Simulation summary

| formula | space group | theory | shear sound speed (polycrystalline) [km/s] | Debye temperature Θ$_D$ from the average sound velocity [K] | measured |
|---|---|---|---|---|---|
| ZnP$_2$ | Pna2$_1$ | PBEsol+D3(BJ) | 3.471 | 433.1 | ZnP2 (α, P41212): Debye temperature 465 K |